First-principles data

| Crystal | Symmetry | Case | Functional | Remark | Highest zone-center phonon [cm-1] |
|---|---|---|---|---|---|
| Rb4OBrI | I4mm | on the lattice of K4OBrI | PBEsol | without LO-TO splitting | 270 |